* gaseous InCl3(CO)⁻, doublet, in loosely held pieces, anion of: carbonyltrichloroindium: ωB97X-D3(BJ) shortest In–Cl interatomic distance 2.423 Å, interatomic distance d(In-C) 3.688 Å